{"compound": "BaCu4O4Sr", "space_group": "I-4m2, tetragonal", "method": "r²SCAN", "net magnetization [μB per atom]": 0.0}